DFT results

ReOF4(20-1) surface in #15 (outermost layer F, subsurface OF, from the bulk band edges) was studied in r2SCAN+rVV10, where its ionization potential (IP) equals 7.19 eV. CsB3O5(011) surface in #19 (outermost layer O, subsurface CsB, from the bulk band edges) was studied in hybrid DFT (HSE06), where its ionization potential (IP) equals 7.48 eV.